DFT results

[optB88-vdW] Ba3HfP6Ti2 (No. 12): volume = 23.6 Å³ per atom